Simulation summary

AgMnCl3 in P6322 was studied in r2SCAN+rVV10, where its largest altermagnetic band splitting equals 0.31 eV, its mean altermagnetic band splitting equals 0.053 eV and its energy of the lowest non-altermagnetic order relative to the lowest altermagnetic order equals 12.1 meV per magnetic atom.